DFT results

MoS$_{4}$W in P$\bar{6}$m2, ε$_{biax}$ = +1.6% in the (0001) plane, all other strains zero | rev-vdW-DF2 | mean distance to the nearest neighbour 2.425 Å | shortest distance from W to its first shell of neighbours 2.427 Å | longest distance from W to its first shell of neighbours 2.427 Å